formula & space group & system & method & net atomic charge from Bader analysis for one Hf atom 2.0 Å from the center of the defect [e] & net atomic charge from Bader analysis for one O atom 2.2 Å from the center of the defect [e] & net atomic charge from Bader analysis for one O atom 2.3 Å from the center of the defect [e] & net atomic charge from Bader analysis for one O atom 2.4 Å from the center of the defect [e] & net atomic charge from Bader analysis for one Hf atom 2.4 Å from the center of the defect [e] & net atomic charge from Bader analysis for one O atom 2.7 Å from the center of the defect [e] \\
\hline
monoclinic HfO2 & P21/c & S on O's site next to interstitial Li, charge +1, on the O site with 3 Hf at 2.04 to 2.14 Å & r2SCAN & 2.50 & -1.33 & -1.35 & -1.36 & 2.58 & -1.38 \\